DFT results

CaLaFe2O6 (Pmn21) was studied in r²SCAN+U, where its Js equals 0.91 T and its P(EF) equals 100 %.

AlHfSc₂ (No. 123) was studied in DFT (r2SCAN), where its Js equals 0.23 T and its P(EF) equals 0.0 %.

Within r²SCAN+rVV10, Cl₈Cu₂TeTl (No. 2) is found to have a Js of 0.039 T.

Within DFT (r2SCAN), Cl₅O₂U₂ (No. 65) is found to have a Js of 0.14 T and a P(EF) of 100 %.